Simulation summary

| Crystal | Symmetry | Theory | Remark | ΔEf [eV/atom] |
|---|---|---|---|---|
| GeTe2 | P63mc | r²SCAN | doubtful: it includes the strain energy of another functional's geometry | 0.10 |
| rubidium rhodium fluoride RbRhF6 | R-3m, rhombohedral | r²SCAN | doubtful: two programs disagree under PBEsol | -2.07 |
| indium aluminum gallium selenide In2AlGaSe4 | C2, monoclinic | rev-vdW-DF2 | - | -0.62 |
| CaYNO | P4/mmm, tetragonal | PBEsol | - | -2.43 |
| Ti6PdAu intermetallic | Pm-3, cubic | PET-OMAD-S (machine-learned potential) | - | -0.39 |
| SnTaNbSO5 | Cm | revTPSS | doubtful: it includes the strain energy of another functional's geometry | -1.99 |
| cesium tantalum fluoride Cs2TaF4 | Fmmm, orthorhombic | r2SCAN+D3(BJ) | - | -2.31 |
| titanium tungsten silicide TiWSi4 | F222, orthorhombic | r2SCAN+SOC | - | -0.38 |
| Mn3Zn2Al | Cmmm | PET-OMat-S (machine-learned potential) | - | -0.08 |
| PdSnS4 | C2/m | r2SCAN+SOC | doubtful: it includes the strain energy of another functional's geometry | -0.39 |
| V3TiRh2 intermetallic | P4mm, tetragonal | r2SCAN+SOC | - | -0.38 |
| calcium magnesium hydride CaMg2H6 | P4/mmm, tetragonal | PBEsol | - | -0.34 |
| zirconium aluminum antimonide ZrAlSb2 | Amm2, orthorhombic | PBEsol | - | -0.48 |
| ZrPt2S2Se4 | P3m1, trigonal | HSE06+D3(BJ) | - | -0.88 |
| cesium gold selenide CsAuSe3 | C2/c, monoclinic | r2SCAN+D4+SOC | - | -0.55 |
| LuScCCl2 | P2/m, monoclinic | rVV10 | doubtful: it relaxed to a cell whose proportions differ from the given one's by over 8% | -1.70 |
| strontium gallium indium sulfide SrGaInS4 | P4/nbm, tetragonal | MACE-MPA-0 (machine-learned potential) | - | -1.04 |
| L12 TaIr3 | Pm-3m, cubic | RPA@r2SCAN | - | -0.74 |
| Pb2CdSnTe4 | R3m | HSE06 | - | -0.40 |
| NbPtCu4 | F-43m | MACE-MPA-0 (machine-learned potential) | - | -0.17 |
| cadmium beryllium sulfide CdBe6S7 | R3m, rhombohedral | PET-MAD-S 1.6+D3(BJ) (machine-learned potential) | - | -1.16 |
| ordered InP0.8As0.2 | Imm2, orthorhombic | r²SCAN | - | -0.38 |
| GaIn2As2Sb | I-4m2, tetragonal | PBEsol | - | -0.14 |
| magnesium zinc oxide Mg2ZnO3 | I4/mmm, tetragonal | HSE06 | doubtful: it includes the strain energy of another functional's geometry | -2.38 |
| ordered In0.25Al0.75S | P63mc, hexagonal | r2SCAN+D3(BJ) | - | -0.97 |
| V5NbC2N4 | Amm2, orthorhombic | r²SCAN | - | -0.83 |
| TeAsBr | P63mc | r²SCAN | doubtful: it includes the strain energy of another functional's geometry | -0.31 |
| Ti2Ni2GeSi | R3m | r2SCAN+rVV10 | - | -0.79 |
| LaIBr2 | Cmc21 | HSE06+D3(BJ) | - | -2.35 |
| LuSi2NbO8 | I-4, tetragonal | LDA | doubtful: it includes the strain energy of another functional's geometry | -3.26 |
| zirconium tin hydride Zr3SnH | Pm-3m, cubic | HSE06 | - | -0.51 |
| SrInSiH | P3m1, trigonal | r2SCAN+rVV10 | doubtful: it includes the strain energy of another functional's geometry | -0.42 |